Computed values

At the TM level, TiNbMoAl [P4mm] shows an average DOS within approximately ±0.2 eV of the Fermi level of 0.506 states/eV per atom and an average Fermi velocity of 2.826 10⁵ m/s.